Computed values

At the hybrid DFT (HSE06) level, Ca2PdCuP2 (P-6m2) shows a mean density of states in a window of roughly ±0.2 eV centred on E<sub>F</sub> of 0.165 states/eV per atom.
According to DFT-PBEsol, ScCdGaAl (Pmmm, no. 47) (at the lattice parameters of ScZnGaAl) has a mean density of states in a window of roughly ±0.2 eV centred on E<sub>F</sub> of 0.301 states/eV per atom and a mean magnitude of the group velocity on the Fermi surface of 7.583 10⁵ m/s.
According to SG4, Mn<sub>2</sub>FeNi (Pmm2, no. 25) (at a pressure of 2 GPa) has a mean density of states in a window of roughly ±0.2 eV centred on E<sub>F</sub> of 1.165 states/eV per atom and a mean magnitude of the group velocity on the Fermi surface of 2.184 10⁵ m/s.
According to OFR2, ordered ZnS<sub>0.2</sub>Se<sub>0.4</sub>Te<sub>0.4</sub> (R3m, no. 160) has a mean density of states in a window of roughly ±0.2 eV centred on E<sub>F</sub> of 0.242 states/eV per atom.
According to r2SCAN+D3(BJ)+SOC, Cu<sub>2</sub>TiAs<sub>2</sub> (P-3m1, no. 164) (at the lattice parameters of Cu<sub>2</sub>HfAs<sub>2</sub>) has a mean density of states in a window of roughly ±0.2 eV centred on E<sub>F</sub> of 0.261 states/eV per atom.
At the DFT (r2SCAN) level, Ni<sub>4</sub>Zn<sub>3</sub>Al (I4/mmm, no. 139) (at a pressure of 7.5 GPa) shows a mean density of states in a window of roughly ±0.2 eV centred on E<sub>F</sub> of 0.326 states/eV per atom.
At the rev-vdW-DF2+SOC level, MnSnS4 (P2/m) (+4.5% shear strain between [010] and [001]) shows a mean density of states in a window of roughly ±0.2 eV centred on E<sub>F</sub> of 0.151 states/eV per atom, a highest spin moment of any atom of 2.883 μ_B and a magnitude of the largest atomic orbital magnetic moment of 0.003 μ_B.
At the hybrid DFT (HSE06) level, ScZrN<sub>2</sub> (P4/mmm, no. 123) (-0.5% [110] uniaxial strain) shows a mean density of states in a window of roughly ±0.2 eV centred on E<sub>F</sub> of 0.184 states/eV per atom, a mean magnitude of the group velocity on the Fermi surface of 10.50 10⁵ m/s, an E(ε) − E(0) of 0.374 meV/atom and a uniaxial stress (tension positive) of -2.399 GPa.
At the WC level, NbRuIrCo (Pmmm, no. 47) shows a mean density of states in a window of roughly ±0.2 eV centred on E<sub>F</sub> of 0.869 states/eV per atom and a mean magnitude of the group velocity on the Fermi surface of 4.009 10⁵ m/s.
According to optB88-vdW, Fr2ZnF5 (P4/mmm) (remark: doubtful: the average over energy may be far from the value at the Fermi level itself, and can even change the other way) has a mean density of states in a window of roughly ±0.2 eV centred on E<sub>F</sub> of 0.896 states/eV per atom.
At the PBEsol+SOC level, NbW<sub>2</sub>Pd<sub>3</sub> (P4/mmm, no. 123) shows a mean density of states in a window of roughly ±0.2 eV centred on E<sub>F</sub> of 0.686 states/eV per atom.
According to DFT-PBEsol, β-MoB ((010) in-plane biaxial strain of +1%, no out-of-plane cell relaxation) has a mean density of states in a window of roughly ±0.2 eV centred on E<sub>F</sub> of 0.455 states/eV per atom, a mean magnitude of the group velocity on the Fermi surface of 5.752 10⁵ m/s, an E(ε) − E(0) of 4.770 meV/atom and a mean biaxial stress (tension positive) of 7.253 GPa.
According to r2SCAN+rVV10, MnInNO (Pmc2<sub>1</sub>, no. 26) (remark: not the ground state) has a mean density of states in a window of roughly ±0.2 eV centred on E<sub>F</sub> of 0.130 states/eV per atom, an electron spin polarization in an energy window around E<sub>F</sub> of 72.69 % and a highest spin moment of any atom of 4.125 μ_B.
According to DFT-PBEsol, CsRbAuF6 (Cm) (+1% biaxial strain in the (010) plane) (remark: doubtful: the average over energy may be far from the value at the Fermi level itself, and can even change the other way) has a mean density of states in a window of roughly ±0.2 eV centred on E<sub>F</sub> of 0.593 states/eV per atom.
According to WC, HfZrO (P3m1) has a mean density of states in a window of roughly ±0.2 eV centred on E<sub>F</sub> of 0.280 states/eV per atom and a mean magnitude of the group velocity on the Fermi surface of 5.476 10⁵ m/s.
According to DFT (r2SCAN), Hf4SiC2As (P-6m2) (on the lattice of Ti4SiC2As) has a mean density of states in a window of roughly ±0.2 eV centred on E<sub>F</sub> of 0.287 states/eV per atom.
At the TM level, TiNbMoCu (F-43m, no. 216) ((001)-plane biaxial strain: +1%) shows a mean density of states in a window of roughly ±0.2 eV centred on E<sub>F</sub> of 1.000 states/eV per atom and a mean magnitude of the group velocity on the Fermi surface of 3.288 10⁵ m/s.
At the SCAN level, TaGe (I41md) shows a mean density of states in a window of roughly ±0.2 eV centred on E<sub>F</sub> of 0.808 states/eV per atom and a mean magnitude of the group velocity on the Fermi surface of 2.422 10⁵ m/s.
According to DFT (r2SCAN), ordered Sn<sub>0.5</sub>Ge<sub>0.5</sub> (Cmcm, no. 63) (at the lattice parameters of AlGe) has a mean density of states in a window of roughly ±0.2 eV centred on E<sub>F</sub> of 0.409 states/eV per atom, a mean magnitude of the group velocity on the Fermi surface of 12.17 10⁵ m/s, a Drude ħω_p (rms average over x, y and z) of 9.701 eV and a direction-averaged resistivity scaling figure of merit (ρ<sub>0λ</sub>) of 7.675 10⁻¹⁶ Ω m².
At the DFT-PBEsol level, MoPt2-type VPt<sub>2</sub> ((010)-plane biaxial strain: -2.25%) shows a mean density of states in a window of roughly ±0.2 eV centred on E<sub>F</sub> of 0.634 states/eV per atom, a mean magnitude of the group velocity on the Fermi surface of 5.103 10⁵ m/s, an E(ε) − E(0) of 17.38 meV/atom and a mean biaxial stress (tension positive) of -9.084 GPa.
At the DFT (r2SCAN) level, Ru3Si (P4/mmm) shows a mean density of states in a window of roughly ±0.2 eV centred on E<sub>F</sub> of 0.609 states/eV per atom, a mean magnitude of the group velocity on the Fermi surface of 4.837 10⁵ m/s, a Drude ħω_p (rms average over x, y and z) of 5.847 eV, a Drude ħω_p (ab-plane component) of 6.275 eV, a bare c-axis plasma frequency ω<sub>p</sub>,c of 4.880 eV and a direction-averaged resistivity scaling figure of merit (ρ<sub>0λ</sub>) of 8.495 10⁻¹⁶ Ω m².
At the HISS+SOC level, W<sub>6</sub>PtGa (Pm-3, no. 200) (remark: doubtful) shows a mean density of states in a window of roughly ±0.2 eV centred on E<sub>F</sub> of 0.275 states/eV per atom.
According to optB86b-vdW, Hf2Ga (I4/mmm) (on the lattice of Ti2Ga) has a mean density of states in a window of roughly ±0.2 eV centred on E<sub>F</sub> of 0.712 states/eV per atom and a mean magnitude of the group velocity on the Fermi surface of 4.280 10⁵ m/s.
At the DFT (LDA) level, MgLuPdAg (F-43m, no. 216) shows a mean density of states in a window of roughly ±0.2 eV centred on E<sub>F</sub> of 0.578 states/eV per atom and a mean magnitude of the group velocity on the Fermi surface of 6.835 10⁵ m/s.